Simulation summary

With r²SCAN+rVV10, we obtain for Cs₂Ra₂O₃ (P2₁/c, #14) an atomic volume of 28.6 Å³ per atom.